Within PET-OMat-S (machine-learned potential), ScCoO3 perovskite (under 3 GPa) is found to have a relative enthalpy ΔH vs. the P4mm polymorph of -334.2 meV per atom.
copper indium oxide in Pna21 (under 8 GPa) was studied in r2SCAN+D4 (remark: doubtful: it includes the strain energy of another functional's geometry), where its relative enthalpy ΔH vs. the P4mm polymorph equals -142.8 meV per atom.